Calculated properties

Q: What does r2SCAN+rVV10 give for a Si atom (bonded to 2 H and 2 I, and to O of the surface) of intact adsorbed SiH2I2 on bare amorphous InGaZnO4 (coverage 0.86 per nm²) (remark: one small patch, and a learned potential made the glass; at best metastable, as a reacted form is lower)?
A: The shortest bond length Si-H is 1.47 Å, the longest bond length Si-H is 1.64 Å, the shortest bond length Si-I is 2.55 Å, the longest bond length Si-I is 2.68 Å, the bond length Si-O (to the surface) is 1.67 Å and the height above the adsorbate-free surface's top heavy atom is 0.1 Å.